[rev-vdW-DF2] subsurface interstitial N under the Pt(111) surface, the most weakly bound atom of an adsorbed layer of 4.2 N atoms/nm² (2 per cell), with the others left on the surface, most stable site up to 2.15 Å deep (remark: this method missed its lab check on pure metals; reference state: metastable, as a structure with two adatoms bonded lies lower): energy relative to adsorbed N = 0.64 eV
[rev-vdW-DF2] subsurface N_i in CuAl2(001) (θ phase, Al termination), least strongly bound atom of the N adlayer (5.5 nm⁻², 4 per cell), lowest-energy site at a depth of up to 2.15 Å, other adatoms remaining on the surface (remark: this method missed its lab check on pure metals; a whole plane shifted sideways, so it may depend on the slab's size): energy relative to adsorbed N = 0.68 eV
[rev-vdW-DF2] subsurface interstitial N under the Ni/Si-terminated NiSi(111) surface, axes b < a < c, the most weakly bound atom of an adsorbed layer of 5.2 N atoms/nm² (4 per cell), with the others left on the surface, most stable site up to 2.15 Å deep (remark: this method missed its lab check on pure metals; the layer reconstructs the surface, and other reconstructions may be lower): energy relative to adsorbed N = 1.69 eV
[RPBE on rescaled rev-vdW-DF2 geometries] subsurface interstitial N under the Si-terminated tetragonal MoSi2(112) surface, the most weakly bound atom of an adsorbed layer of 4.8 N atoms/nm² (4 per cell), with the others left on the surface, most stable site up to 2.15 Å deep (remark: the same calculation in rev-vdW-DF2 missed its lab check on pure metals): energy relative to adsorbed N = 1.69 eV
[RPBE on rescaled rev-vdW-DF2 geometries] atomic nitrogen incorporated interstitially just below the (110)-oriented Mo surface, weakest-bound N at 10.7 atoms/nm² (6/cell), most stable site at 2.15–4.3 Å depth, others still adsorbed (remark: the same calculation in rev-vdW-DF2 missed its lab check on pure metals; a whole plane shifted sideways, so it may depend on the slab's size): energy relative to adsorbed N = 0.65 eV
[BEEF-vdW on rescaled rev-vdW-DF2 geometries] atomic nitrogen incorporated interstitially just below the (111)-oriented Rh surface, weakest-bound N at 10.6 atoms/nm² (6/cell), most stable site at 2.15–4.3 Å depth, others still adsorbed (remark: the same calculation in rev-vdW-DF2 missed its lab check on pure metals; reference state: metastable, as a structure with two adatoms bonded lies lower): energy relative to adsorbed N = 0.25 eV
[RPBE on rescaled rev-vdW-DF2 geometries] subsurface interstitial N under the Si-terminated C54-TiSi2(111) surface, axes a < b < c, the most weakly bound atom of an adsorbed layer of 4.4 N atoms/nm² (3 per cell), with the others left on the surface, most stable site 2.15 to 4.3 Å deep (remark: the same calculation in rev-vdW-DF2 missed its lab check on pure metals; the clean surface is partly reconstructed): energy relative to adsorbed N = 1.88 eV
[RPBE on rescaled rev-vdW-DF2 geometries] subsurface N_i beneath Al/Sc-terminated Al3Sc(111), weakest-bound N at 4.6 atoms/nm² (4/cell), most stable site at 2.15–4.3 Å depth, others still adsorbed (remark: the same calculation in rev-vdW-DF2 missed its lab check on pure metals): energy relative to adsorbed N = 0.60 eV
[r²SCAN+rVV10 on rescaled rev-vdW-DF2 geometries] atomic nitrogen incorporated interstitially just below the (0001)-oriented Ru surface, weakest-bound N at 10.5 atoms/nm² (6/cell), most stable site at 2.15–4.3 Å depth, others still adsorbed (remark: the same calculation in rev-vdW-DF2 missed its lab check on pure metals; reference state: metastable, as a structure with two adatoms bonded lies lower): energy relative to adsorbed N = 1.04 eV